First-principles data

Within HSEsol, B2 rhodium aluminide (Pm$\bar{3}$m) ((110) plane strained biaxially by +1%) is found to have a calculated electronic band gap of 0.00 eV.
InAlNAs (Pmm2) was studied in DFT-PBEsol, where its cell volume per atom equals 18.2 Å³/atom.
MgHg$_2$S$_2$Se (C2) was studied in rev-vdW-DF2, where its ΔH$_f$ equals -0.60 eV per atom.
Within DFT-PBEsol, fluorite-type americium dioxide ((001) plane strained biaxially by +2.25%) (remark: doubtful) is found to have a calculated electronic band gap of 0.00 eV.
Within DFT-PBEsol, FrCsPtH$_2$ (P4/nmm) is found to have a cell volume per atom of 25.4 Å³/atom.
C6H4S4 (P-1) (at 0.5 GPa) was studied in HSE06+D3(BJ), where its lowest optical-branch frequency at the BZ center (negative for an imaginary mode) equals 26.13 cm⁻¹.
LuFeGe$_2$ (Cmcm) (in the YFeGe$_2$ lattice) was studied in DFT-PBEsol, where its density of states N(E) averaged over approximately E$_F$ ± 0.2 eV equals 0.850 states/eV per atom.
Within SevenNet-0+D3(BJ) (machine-learned potential), Na$_3$MnO$_4$ (I$\bar{4}$2m) (remark: without LO-TO splitting) is found to have a highest optical phonon frequency at Γ of 701 cm⁻¹.